r2SCAN predicts that CuNb2O6 (space group I41/amd) has a density of 5.04 g/cm³ and a cohesive energy of 6.11 eV/atom. In experiments on CuNb2O6 (phase not stated), the density is 5.6 g/cm³.
r2SCAN+U+rVV10 gives Fe3O3(OH)3·H2O (space group #19) a density of 3.90 g/cm³ and an energy above competing phases of 18 meV/atom.
r2SCAN+rVV10 predicts that CaBr2F8 (space group I422) has a density of 3.49 g/cm³, an energy above competing phases of 29 meV/atom and a cohesive energy of 2.95 eV/atom.
r2SCAN predicts that Zn4BeO5 (space group #82) has a density of 5.50 g/cm³, an energy above competing phases of 33 meV/atom and a cohesive energy of 4.26 eV/atom.